DFT results

[HSE06] substitutional Si on the Hf site near the interface of orthorhombic Hf0.5Zr0.5O2(100) on amorphous SiO2, 6.3 Å into the orthorhombic Hf0.5Zr0.5O2 from interface 1, at a site bonded to 7 O (remark: one site in one model; a metastable level; involves a charge at which the stack's own anions bond to each other; this method missed its lab check; includes rebonding): vertical level for charge +2 → +1 above the VBM of orthorhombic Hf0.5Zr0.5O2 = 5.37 eV, E(q = +1, geometry of q = +2) − E(q = +1, relaxed geometry) = 4.07 eV, ΔQ = (Σ m_i ΔR_i²)^½ between charge states +2 and +1 = 12.0 amu^½ Å